Simulation summary

Si₂Te (Cmcm), freestanding sheet, number of layers: 2 / DFT (LDA) / density of states within about 0.2 eV of the Fermi level 0.146 states/eV per atom
Nb₆Ti₂Zr (010) (C2/m), 4.6 Å thin film / DFT-HSE06 (remark: doubtful) / density of states within about 0.2 eV of the Fermi level 0.948 states/eV per atom
CuZr₈ (I4/mmm) / vdW-DF3-opt2 / density of states within about 0.2 eV of the Fermi level 1.340 states/eV per atom
NiV (100) (P4/nmm), 8.8 Å thin film / DFT-HSE06 / density of states within about 0.2 eV of the Fermi level 0.681 states/eV per atom
Ag₂F₅Zn (001) (Cmcm), 15.9 Å thin film / DFT-r2SCAN / density of states within about 0.2 eV of the Fermi level 0.573 states/eV per atom
Ta5Nb4Ru (P4/mmm) / r2SCAN+SOC / density of states within about 0.2 eV of the Fermi level 1.045 states/eV per atom
Ti4IrAu (P4/mmm), (110) surface, 8.6 Å film / DFT-r2SCAN / density of states within about 0.2 eV of the Fermi level 0.986 states/eV per atom
CuTi₃ (110) (P4/mmm), 6.1 Å thin film / DFT-r2SCAN / density of states within about 0.2 eV of the Fermi level 1.522 states/eV per atom
TiRuSi (Pnma), (100) surface, 6.0 Å film / DFT-r2SCAN / density of states within about 0.2 eV of the Fermi level 0.762 states/eV per atom
MgLa2 (Cmcm), (001) surface, 11.4 Å film / r2SCAN+SOC (remark: doubtful: the cells may differ in a second way, such as a distortion that only some of them made, so their differences needn't come from the stated change) / density of states within about 0.2 eV of the Fermi level 1.127 states/eV per atom
LaMgPd₂ (R3̄m) / r2SCAN+rVV10 / density of states within about 0.2 eV of the Fermi level 0.423 states/eV per atom / mean Fermi velocity 5.476 10⁵ m/s
NbCuAl (I4mm), (100) surface, 7.2 Å film / DFT-HSE06 / density of states within about 0.2 eV of the Fermi level 0.468 states/eV per atom
IrNiSi (110) (F4̄3m), 15.4 Å thin film / DFT-PBEsol / density of states within about 0.2 eV of the Fermi level 0.543 states/eV per atom
MgRh₂W (110) (P4/mmm), 8.1 Å thin film / DFT-PBEsol / density of states within about 0.2 eV of the Fermi level 0.763 states/eV per atom
Mo2CrRuN4 (P3m1), (11-20) surface, 4.2 Å film / r2SCAN+rVV10 / density of states within about 0.2 eV of the Fermi level 0.570 states/eV per atom
AgTiZr (110) (I4mm), 8.7 Å thin film / v2-sregTM / density of states within about 0.2 eV of the Fermi level 1.357 states/eV per atom
Ca₄La (R3̄m) / DFT-HSE06 / density of states within about 0.2 eV of the Fermi level 1.171 states/eV per atom
CoInTi₂ (100) (C2/m), 18.5 Å thin film / DFT-HSE06 / density of states within about 0.2 eV of the Fermi level 0.507 states/eV per atom
TaNbW2 (P4/mmm) / DFT-PBEsol / density of states within about 0.2 eV of the Fermi level 0.685 states/eV per atom / mean Fermi velocity 6.643 10⁵ m/s / shear modulus (Hill average) 81.78 GPa / Young's modulus (Hill average) 221.9 GPa / elastic constant C11 392.2 GPa / elastic constant C12 189.5 GPa
Ca₅Mg₄Y (101) (P4/mmm), 15.2 Å thin film / r2SCAN+SOC / density of states within about 0.2 eV of the Fermi level 1.083 states/eV per atom
AgBa₄Mg₃ (110) (P4/mmm), 11.9 Å thin film / DFT-r2SCAN / density of states within about 0.2 eV of the Fermi level 0.983 states/eV per atom
Y2ScCu3 (P4/mmm), (101) surface, 6.4 Å film / SOGGA / density of states within about 0.2 eV of the Fermi level 1.125 states/eV per atom
Ag₇Al₃ (100) (P1̄), 7.8 Å thin film / DFT-HSE06 (remark: doubtful) / density of states within about 0.2 eV of the Fermi level 0.213 states/eV per atom
AuInSb (F-43m), (110) surface, 4.7 Å film / DFT-PBEsol / density of states within about 0.2 eV of the Fermi level 0.450 states/eV per atom
Al₄NiSc₂Si₂, (001) thin film, thickness: approx. 9 Å, indexing: ordered cell, substitution: Hf for outermost Sc / optB88-vdW / density of states within about 0.2 eV of the Fermi level 0.482 states/eV per atom
MgPd5Zn2 (I4/mmm), (100) surface, 6.1 Å film / DFT-PBEsol (remark: doubtful) / density of states within about 0.2 eV of the Fermi level 0.376 states/eV per atom
NbNi₈, (100) thin film, thickness ≈ 11 Å, indexed as {110} in the underlying cubic cell, Co substituted for the outermost Ni / DFT-r2SCAN / density of states within about 0.2 eV of the Fermi level 0.786 states/eV per atom / spin polarisation near the Fermi level -59.17 % / largest spin moment on one atom 2.054 μB
GaMgNi₂, (110) thin film, about 8 Å thick, with indium in place of the outermost gallium / DFT-PBEsol (remark: doubtful) / density of states within about 0.2 eV of the Fermi level 0.488 states/eV per atom
MoSbTi₂ (110) (P4/mmm), 12.0 Å thin film / DFT-HSE06 / density of states within about 0.2 eV of the Fermi level 0.498 states/eV per atom
AuCo₂V₂ (100) (P4/mbm), 13.6 Å thin film / DFT-PBEsol (remark: doubtful: the cells may be in different spin or electronic states, so their differences needn't come from the stated change) / density of states within about 0.2 eV of the Fermi level 1.305 states/eV per atom
IrLa₃Mg₃Pd₂ (101̄0) (P6̄2m), 13.0 Å thin film / DFT-PBEsol / density of states within about 0.2 eV of the Fermi level 0.767 states/eV per atom
LaZr₈ (001) (I4/mmm), 4.5 Å thin film / DFT-r2SCAN (remark: doubtful) / density of states within about 0.2 eV of the Fermi level 1.096 states/eV per atom